Calculated properties

[r2SCAN+U] CoTcCl6 [C2/c]: maximum atomic magnetic moment μ_max = 2.65 μB, μ_0M = 0.00 T, energy of the lowest non-ferromagnetic order relative to the ferromagnetic state = -17 meV per magnetic atom
[r2SCAN+rVV10] BaYCuCoO5 [P4mm]: maximum atomic magnetic moment μ_max = 2.55 μB, μ_0M = 0.00 T, energy of the lowest non-ferromagnetic order relative to the ferromagnetic state = -181 meV per magnetic atom
[PBE] URuSb [No. 189]: maximum atomic magnetic moment μ_max = 1.96 μB, μ_0M = 0.40 T, magnitude of the spin polarization at the Fermi level = 88 %, energy of the lowest non-ferromagnetic order relative to the ferromagnetic state = 49 meV per magnetic atom
[r²SCAN] Ba4CuO5 [Cmcm]: maximum atomic magnetic moment μ_max = 0.47 μB, μ_0M = 0.00 T, energy of the lowest non-ferromagnetic order relative to the ferromagnetic state = -72 meV per magnetic atom
[PBE] TiVCl6 [No. 148]: maximum atomic magnetic moment μ_max = 2.06 μB, μ_0M = 0.19 T, magnitude of the spin polarization at the Fermi level = 100 %, energy of the lowest non-ferromagnetic order relative to the ferromagnetic state = 38.5 meV per magnetic atom
[r²SCAN] CrNiRh [No. 65]: maximum atomic magnetic moment μ_max = 2.79 μB, μ_0M = 0.00 T, magnitude of the spin polarization at the Fermi level = 0.0 %, energy of the lowest non-ferromagnetic order relative to the ferromagnetic state = -105 meV per magnetic atom
[PBE] VCoB [No. 189]: maximum atomic magnetic moment μ_max = 0.54 μB, μ_0M = 0.36 T, magnitude of the spin polarization at the Fermi level = 16 %, energy of the lowest non-ferromagnetic order relative to the ferromagnetic state = 0.0 meV per magnetic atom
[r2SCAN+U] Ca4MnO5 [No. 166]: maximum atomic magnetic moment μ_max = 4.32 μB, μ_0M = 0.00 T, energy of the lowest non-ferromagnetic order relative to the ferromagnetic state = -38 meV per magnetic atom